Computed values

With MACE-MPA-0 (machine-learned potential), we obtain for the (1 0 0) surface plane of copper metavanadate (space group P-1, #2) (3.5 Å thin film) a surface energy of 0.26 J/m².

With DFT (LDA), we obtain for the (0 1 0) surface plane of HfSi2Ti (space group P21/m, #11) (7.3 Å thin film) a surface energy of 2.23 J/m².